Relaxed structures from a DFT study of the As vacancy at the perfect screw dislocation in GaAs (F-43m)

They can include metastable forms and reference structures, such as a clean host or a free molecule. Learned potentials proposed many of the starting structures, and made any amorphous part.

The defect in the dipole's cell (As287Ga288, charge -1), relaxed in r2SCAN:
575
Lattice="21.2493 -19.6576 2.0034 20.655 19.6576 -2.0062 0 0 16.0337" pbc="T T T"
Ga 30.107 10.237 -0.954
As 13.835 9.363 -0.789
Ga 13.836 6.903 -0.699
As 27.781 9.456 -0.747
As 25.479 6.166 -0.554
Ga 16.152 10.191 -0.626
Ga 23.131 10.254 -0.567
As 16.143 12.648 -0.609
Ga 25.433 13.554 -0.592
As 18.519 6.116 -0.512
Ga 20.832 6.956 -0.487
As 20.817 9.413 -0.537
As 23.117 12.712 -0.512
Ga 18.456 13.48 -0.499
Ga 18.553 3.664 -0.36
As 18.428 15.934 -0.363
Ga 20.728 16.782 -0.313
As 20.627 19.231 -0.06
Ga 40.662 0.391 -0.007
Ga 5.777 0.478 0.111
As 25.712 -3.658 0.383
Ga 14.129 -2.956 0.385
Ga 30.038 0.576 0.428
As 5.678 2.918 0.385
Ga 28.023 -2.797 0.473
Ga 35.947 3.617 0.473
Ga 7.996 3.69 0.618
As 11.858 -3.88 0.698
As 33.654 2.759 0.669
As 8.004 6.157 0.728
As 30.407 -6.938 0.819
Ga 11.814 -6.296 0.782
Ga 31.277 6.995 0.963
As 10.333 9.397 0.964
As 31.286 9.445 1.016
As 9.46 -6.964 1.129
Ga 32.709 -6.104 1.15
Ga 10.325 6.937 1.052
As 32.695 -3.623 1.203
Ga 12.664 10.178 1.175
As 12.73 2.782 1.327
Ga 28.948 3.855 1.348
As 28.936 6.276 1.255
Ga 26.622 10.274 1.301
As 15.019 6.09 1.352
As 17.325 9.375 1.397
As 24.303 9.445 1.423
As 26.619 12.738 1.366
Ga 14.985 13.447 1.393
Ga 35.032 -2.909 1.538
Ga 7.04 -2.77 1.529
Ga 15.036 3.632 1.512
As 22.002 6.147 1.528
Ga 17.337 6.919 1.463
Ga 24.317 6.986 1.458
Ga 19.64 10.213 1.463
As 19.624 12.669 1.502
Ga 21.934 13.51 1.512
As 4.739 -3.643 1.582
As 26.67 2.907 1.611
As 10.716 -0.567 1.665
As 19.726 2.845 1.684
Ga 22.032 3.69 1.674
As 21.895 15.964 1.664
Ga 12.954 0.367 1.921
Ga 26.627 0.437 1.936
As 17.525 -0.454 2.026
As 34.939 -0.476 1.959
As 24.359 -0.399 2.003
Ga 2.256 0.43 1.992
Ga 19.825 0.398 1.974
Ga 37.239 0.375 2.007
As 6.949 -0.335 2.096
As 19.98 -16.816 2.296
Ga 22.285 -15.966 2.309
As 22.205 -3.695 2.287
Ga 17.582 -2.905 2.275
Ga 24.508 -2.84 2.321
As 22.27 -13.509 2.447
As 19.925 -6.991 2.443
Ga 22.235 -6.148 2.442
As 15.279 -3.75 2.406
As 37.164 2.815 2.409
Ga 4.518 3.722 2.406
Ga 17.617 -12.746 2.506
Ga 24.582 -12.67 2.517
As 24.588 -10.211 2.545
Ga 19.93 -9.448 2.496
Ga 15.286 -6.204 2.544
As 15.304 -13.575 2.617
As 17.618 -10.286 2.552
As 26.911 -6.91 2.595
As 29.272 -3.622 2.592
Ga 10.615 -2.913 2.618
Ga 26.901 -9.365 2.672
As 9.169 3.007 2.721
Ga 12.968 -9.47 2.778
As 12.974 -7.02 2.784
Ga 29.24 -6.091 2.765
Ga 32.487 3.653 2.789
As 32.473 6.119 2.878
Ga 30.021 0.644 2.96
As 33.92 -7.029 3.141
Ga 9.069 0.603 3.068
As 11.52 6.101 3.125
Ga 30.111 10.264 3.07
Ga 8.29 -6.098 3.197
Ga 11.521 3.635 3.224
As 13.836 9.362 3.228
Ga 31.581 -2.888 3.284
As 30.134 3.044 3.309
Ga 13.843 6.906 3.316
Ga 27.782 7.022 3.309
As 27.783 9.477 3.29
As 8.315 -3.626 3.366
Ga 16.158 10.176 3.386
Ga 23.126 10.245 3.442
As 16.153 12.626 3.406
Ga 25.427 13.544 3.41
As 36.228 -3.762 3.513
As 18.509 6.108 3.496
As 25.472 6.185 3.468
Ga 20.825 6.949 3.52
As 20.81 9.406 3.47
As 23.112 12.703 3.493
Ga 18.461 13.476 3.516
Ga 3.539 -2.838 3.643
As 16.226 2.81 3.582
Ga 25.5 3.729 3.595
Ga 38.526 -2.909 3.669
As 23.197 2.883 3.706
Ga 18.541 3.652 3.651
As 18.432 15.928 3.659
Ga 20.728 16.784 3.705
As 38.474 -0.46 3.94
As 27.92 -0.323 3.93
As 3.365 -0.399 3.985
As 20.983 -0.426 4.011
Ga 16.287 0.371 3.971
Ga 23.264 0.435 3.994
Ga 40.754 0.394 3.999
As 20.625 19.23 4
As 13.954 -0.481 4.073
Ga 5.637 0.433 4.074
Ga 33.909 0.378 4.072
As 23.464 -16.779 4.289
Ga 18.813 -16.004 4.342
As 18.747 -3.728 4.295
Ga 21.048 -2.875 4.264
As 31.676 -0.564 4.297
Ga 18.766 -6.182 4.443
As 25.699 -3.643 4.384
Ga 14.088 -2.926 4.394
Ga 28 -2.764 4.43
As 5.694 2.9 4.396
As 18.795 -13.545 4.487
As 25.751 -13.482 4.527
Ga 21.105 -12.704 4.464
As 21.102 -10.246 4.502
Ga 23.415 -9.405 4.533
As 16.457 -7.021 4.535
As 23.412 -6.947 4.471
Ga 35.982 3.623 4.487
Ga 16.458 -9.476 4.575
Ga 25.726 -6.101 4.553
Ga 14.142 -12.757 4.668
Ga 28.066 -12.663 4.694
As 14.147 -10.304 4.731
As 28.072 -10.211 4.696
As 11.751 -3.657 4.685
As 33.68 2.787 4.691
Ga 7.985 3.823 4.678
As 30.411 -6.978 4.824
Ga 11.763 -6.142 4.785
As 7.978 6.244 4.752
Ga 30.399 -9.431 4.917
Ga 31.288 6.939 4.948
As 10.335 9.398 4.974
As 31.29 9.405 5.01
Ga 32.765 -6.299 5.139
Ga 10.327 6.943 5.058
As 9.452 -6.932 5.153
As 32.821 -3.887 5.185
Ga 12.67 10.151 5.212
As 28.963 6.174 5.272
Ga 26.605 10.289 5.318
As 12.722 2.732 5.366
Ga 28.974 3.709 5.397
As 15.013 6.071 5.369
As 17.324 9.367 5.413
As 24.294 9.445 5.438
As 26.599 12.742 5.384
Ga 14.995 13.421 5.407
Ga 35.091 -2.958 5.534
Ga 7.056 -2.811 5.504
Ga 15.032 3.606 5.534
As 21.993 6.15 5.54
Ga 17.332 6.909 5.476
Ga 24.305 6.986 5.478
Ga 19.641 10.209 5.473
As 19.63 12.665 5.514
Ga 21.942 13.512 5.522
As 4.742 -3.659 5.582
As 26.659 2.922 5.618
Ga 9.034 0.55 5.675
As 19.723 2.846 5.694
Ga 22.028 3.695 5.687
As 21.908 15.968 5.673
As 35.152 -0.521 5.918
Ga 26.779 0.483 5.922
As 17.523 -0.46 5.982
As 6.821 -0.391 6.026
As 24.471 -0.381 6.018
Ga 19.814 0.397 5.968
Ga 37.385 0.36 6.011
Ga 12.858 0.327 6.134
Ga 2.262 0.429 6.055
As 19.997 -16.816 6.308
Ga 22.295 -15.969 6.318
As 22.218 -3.685 6.303
Ga 17.574 -2.909 6.274
Ga 24.522 -2.826 6.336
As 15.272 -3.76 6.39
As 37.183 2.795 6.42
Ga 4.512 3.718 6.394
As 22.278 -13.512 6.457
Ga 17.624 -12.74 6.518
Ga 24.587 -12.673 6.527
Ga 19.935 -9.442 6.509
As 19.931 -6.985 6.458
Ga 15.283 -6.214 6.542
Ga 22.242 -6.141 6.454
As 29.217 -3.673 6.547
As 15.313 -13.572 6.634
As 17.623 -10.28 6.567
As 24.583 -10.218 6.552
As 26.896 -6.942 6.593
Ga 26.9 -9.399 6.672
As 12.963 -7.024 6.732
As 9.164 2.865 6.654
Ga 12.962 -9.48 6.752
Ga 29.215 -6.128 6.751
Ga 10.612 -3.014 6.832
As 31.701 -0.615 6.874
Ga 32.456 3.62 6.854
As 32.465 6.094 6.888
Ga 31.557 -3.034 7.053
As 10.699 -0.588 7.085
As 11.505 6.098 7.131
Ga 30.108 10.236 7.066
As 33.933 -7.066 7.188
Ga 8.267 -6.101 7.222
Ga 11.477 3.636 7.201
Ga 13.837 6.889 7.331
Ga 27.784 7.012 7.287
As 13.838 9.343 7.253
As 27.779 9.462 7.282
As 8.271 -3.644 7.408
As 30.147 2.844 7.359
Ga 16.157 10.172 7.403
As 16.153 12.624 7.43
Ga 25.429 13.556 7.43
As 36.237 -3.799 7.53
As 18.515 6.118 7.51
As 25.476 6.172 7.475
Ga 20.828 6.958 7.534
As 20.813 9.414 7.484
Ga 23.127 10.256 7.454
As 23.114 12.713 7.508
Ga 18.462 13.471 7.527
Ga 3.555 -2.832 7.649
As 16.248 2.814 7.601
Ga 25.505 3.714 7.632
Ga 38.517 -2.914 7.687
As 23.197 2.88 7.714
Ga 18.55 3.666 7.662
As 18.431 15.921 7.671
Ga 20.728 16.776 7.713
Ga 33.866 0.215 7.911
As 38.413 -0.478 8.029
As 3.474 -0.388 8.009
As 20.985 -0.418 8.017
As 27.873 -0.37 8.018
Ga 16.44 0.378 7.977
Ga 23.298 0.431 7.993
Ga 40.692 0.383 8.048
As 20.636 19.223 7.991
As 14.195 -0.505 8.061
Ga 5.777 0.477 8.133
As 23.455 -16.778 8.311
As 18.739 -3.72 8.303
Ga 21.045 -2.869 8.274
Ga 18.82 -16.004 8.354
As 25.704 -3.661 8.394
Ga 14.129 -2.956 8.404
Ga 28.01 -2.801 8.431
Ga 30.12 0.521 8.366
As 5.678 2.917 8.405
As 18.8 -13.548 8.495
As 25.751 -13.483 8.542
Ga 21.107 -12.706 8.471
As 21.104 -10.249 8.511
Ga 23.416 -9.409 8.542
As 16.446 -7.016 8.546
As 23.412 -6.953 8.481
Ga 18.759 -6.177 8.452
Ga 35.944 3.58 8.49
Ga 16.447 -9.476 8.586
Ga 25.725 -6.115 8.555
Ga 7.995 3.689 8.637
Ga 14.13 -12.755 8.681
Ga 28.059 -12.647 8.739
As 14.127 -10.287 8.738
As 28.066 -10.199 8.722
As 11.857 -3.881 8.716
As 33.664 2.675 8.691
As 8.003 6.156 8.748
As 30.397 -6.975 8.822
Ga 11.813 -6.297 8.801
Ga 30.399 -9.434 8.928
Ga 31.291 6.95 8.951
As 10.331 9.397 8.985
As 31.291 9.412 9.018
As 9.46 -6.965 9.148
Ga 32.729 -6.237 9.129
As 32.783 -3.771 9.1
Ga 10.325 6.935 9.072
Ga 12.659 10.18 9.211
As 12.729 2.783 9.346
Ga 28.985 3.783 9.339
As 28.957 6.219 9.262
Ga 26.62 10.277 9.324
As 15.018 6.091 9.383
As 17.325 9.374 9.429
As 24.301 9.448 9.444
As 26.618 12.74 9.387
Ga 14.982 13.456 9.416
Ga 35.094 -2.889 9.496
Ga 7.038 -2.768 9.549
Ga 15.034 3.632 9.536
As 21.999 6.149 9.548
Ga 17.336 6.919 9.488
Ga 24.313 6.99 9.481
Ga 19.639 10.213 9.486
As 19.624 12.667 9.529
Ga 21.933 13.509 9.535
As 4.737 -3.641 9.603
As 26.693 2.89 9.626
As 10.714 -0.566 9.68
As 19.725 2.845 9.703
Ga 22.031 3.692 9.697
As 21.894 15.961 9.69
Ga 12.95 0.368 9.938
As 34.721 -0.578 10.04
As 17.523 -0.455 10.046
Ga 37.042 0.278 10.016
Ga 2.259 0.429 10.026
Ga 19.822 0.398 9.999
Ga 26.78 0.427 10.027
As 24.465 -0.386 10.051
As 6.952 -0.333 10.116
As 19.974 -16.824 10.333
Ga 22.278 -15.969 10.338
As 22.225 -3.689 10.308
Ga 17.582 -2.907 10.295
As 15.278 -3.753 10.425
Ga 24.534 -2.83 10.352
As 37.096 2.745 10.448
Ga 4.518 3.724 10.427
As 22.267 -13.512 10.471
Ga 17.612 -12.758 10.524
Ga 24.579 -12.675 10.537
Ga 19.93 -9.45 10.515
As 19.93 -6.991 10.462
Ga 22.242 -6.143 10.463
As 15.301 -13.602 10.632
As 17.618 -10.295 10.571
As 24.583 -10.216 10.563
As 26.895 -6.922 10.609
Ga 15.284 -6.209 10.563
As 29.188 -3.661 10.59
Ga 10.614 -2.913 10.635
Ga 26.897 -9.378 10.688
As 9.172 3.01 10.739
Ga 12.967 -9.482 10.793
As 12.972 -7.029 10.8
Ga 29.228 -6.147 10.774
Ga 32.458 3.649 10.835
As 32.474 6.112 10.888
Ga 30.59 0.456 10.964
Ga 31.542 -3.302 11.076
Ga 9.072 0.605 11.086
As 11.521 6.107 11.145
Ga 30.114 10.249 11.072
As 33.913 -7.022 11.178
Ga 8.29 -6.098 11.214
Ga 11.523 3.639 11.243
As 30.15 2.902 11.279
Ga 13.839 6.92 11.343
Ga 27.798 6.993 11.311
As 13.83 9.383 11.262
As 27.789 9.455 11.298
As 8.315 -3.627 11.383
Ga 16.153 10.192 11.413
As 16.14 12.646 11.437
Ga 25.428 13.546 11.428
As 36.205 -3.758 11.527
As 18.51 6.107 11.516
As 25.48 6.177 11.478
Ga 20.824 6.951 11.539
As 20.812 9.407 11.49
Ga 23.126 10.247 11.461
As 23.115 12.703 11.512
Ga 18.453 13.482 11.537
As 16.225 2.808 11.6
Ga 25.515 3.719 11.605
Ga 38.501 -2.913 11.692
Ga 3.538 -2.838 11.665
As 23.207 2.879 11.718
Ga 18.54 3.652 11.669
As 18.416 15.934 11.682
Ga 20.715 16.784 11.725
As 38.387 -0.467 11.941
As 3.375 -0.399 12.009
As 20.999 -0.426 12.022
As 28.211 -0.316 11.977
Ga 16.279 0.369 11.987
Ga 23.29 0.428 12.006
Ga 40.687 0.384 12.017
As 20.608 19.231 12
As 13.947 -0.483 12.088
Ga 5.644 0.436 12.095
As 23.463 -16.78 12.313
As 18.752 -3.729 12.312
Ga 21.055 -2.876 12.281
Ga 18.753 -16.04 12.371
As 25.738 -3.632 12.405
Ga 14.085 -2.928 12.409
As 5.701 2.905 12.414
As 18.772 -13.573 12.508
As 25.753 -13.479 12.547
Ga 21.086 -12.718 12.484
As 21.097 -10.255 12.52
As 23.42 -6.945 12.49
Ga 18.767 -6.184 12.46
Ga 28.048 -2.734 12.509
Ga 35.875 3.547 12.525
Ga 16.455 -9.482 12.592
Ga 23.413 -9.406 12.552
As 16.458 -7.026 12.552
Ga 25.738 -6.091 12.578
Ga 14.14 -12.77 12.682
Ga 28.068 -12.657 12.713
As 14.145 -10.315 12.747
As 28.074 -10.202 12.716
As 11.749 -3.661 12.7
Ga 32.664 0.384 12.657
Ga 7.991 3.831 12.696
As 30.402 -6.958 12.848
Ga 11.762 -6.147 12.799
As 33.502 2.799 12.834
As 7.984 6.255 12.77
Ga 30.402 -9.42 12.938
Ga 31.284 6.942 12.96
As 10.335 9.421 12.994
As 31.286 9.406 13.021
Ga 32.733 -6.197 13.137
Ga 10.331 6.96 13.077
As 9.452 -6.944 13.162
As 32.747 -3.721 13.178
Ga 12.652 10.229 13.223
As 28.975 6.131 13.267
Ga 26.611 10.282 13.323
As 12.723 2.732 13.383
Ga 28.998 3.65 13.385
As 15.015 6.072 13.384
As 17.326 9.371 13.429
As 26.603 12.736 13.395
Ga 14.968 13.492 13.418
Ga 7.059 -2.811 13.52
Ga 35.057 -2.833 13.504
Ga 17.333 6.913 13.493
Ga 24.31 6.982 13.486
As 24.299 9.441 13.45
Ga 19.642 10.212 13.49
As 19.63 12.669 13.529
Ga 21.942 13.514 13.537
As 4.745 -3.658 13.6
As 26.671 2.896 13.62
Ga 15.033 3.606 13.55
As 21.997 6.148 13.552
Ga 9.039 0.553 13.693
As 19.725 2.844 13.705
Ga 22.031 3.694 13.694
As 21.908 15.97 13.686
As 34.864 -0.401 13.817
Ga 26.857 0.453 13.892
As 17.518 -0.463 13.989
As 6.829 -0.39 14.044
As 24.513 -0.384 14.012
Ga 19.806 0.395 13.967
Ga 37.191 0.366 13.956
Ga 2.251 0.43 14.064
Ga 12.858 0.327 14.151
As 19.975 -16.825 14.325
Ga 22.28 -15.974 14.333
As 22.229 -3.687 14.318
Ga 17.572 -2.911 14.286
As 15.271 -3.761 14.404
Ga 24.537 -2.827 14.351
As 37.145 2.796 14.44
Ga 4.515 3.723 14.406
As 22.272 -13.515 14.473
Ga 17.587 -12.772 14.535
Ga 24.585 -12.669 14.544
Ga 19.924 -9.455 14.525
As 19.93 -6.993 14.474
Ga 22.243 -6.144 14.472
As 17.609 -10.302 14.583
As 24.588 -10.212 14.57
As 26.912 -6.92 14.618
Ga 15.281 -6.216 14.556
As 29.252 -3.622 14.608
As 15.267 -13.621 14.656
Ga 26.907 -9.381 14.692
As 12.962 -7.026 14.746
As 9.168 2.868 14.669
Ga 12.96 -9.483 14.765
Ga 29.232 -6.084 14.788
Ga 10.613 -3.014 14.848
Ga 32.394 3.725 14.898
As 32.438 6.17 14.943
As 31.705 -0.392 15.022
Ga 31.559 -2.814 15.114
As 10.701 -0.588 15.103
As 11.507 6.103 15.144
As 33.891 -6.958 15.212
Ga 8.27 -6.106 15.233
Ga 11.48 3.64 15.216
Ga 27.788 7.003 15.279
As 8.273 -3.648 15.422
As 30.109 2.897 15.429
As 36.176 -3.711 15.536
As 16.251 2.811 15.614
Ga 25.509 3.707 15.63
Ga 38.486 -2.896 15.701
Ga 3.556 -2.83 15.663
As 23.196 2.879 15.719
As 38.357 -0.45 15.964
As 3.473 -0.387 16.016
As 20.968 -0.422 16.009
As 27.832 -0.378 16.035
Ga 33.814 0.319 15.997
Ga 16.443 0.376 15.989
Ga 23.275 0.428 15.962
As 14.197 -0.505 16.076
As 23.456 -16.776 16.319
As 18.736 -3.722 16.315
Ga 21.04 -2.871 16.28
Ga 18.793 -16.01 16.362
As 18.787 -13.553 16.509
Ga 21.098 -12.71 16.484
As 21.101 -10.252 16.526
As 23.414 -6.954 16.499
Ga 18.757 -6.178 16.465
As 25.755 -13.478 16.556
Ga 16.446 -9.473 16.6
Ga 23.414 -9.409 16.559
As 16.445 -7.015 16.56
Ga 25.727 -6.11 16.582
Ga 14.118 -12.743 16.7
As 28.074 -10.184 16.741
Ga 28.064 -12.634 16.755
As 14.125 -10.277 16.755
Ga 30.406 -9.403 16.95
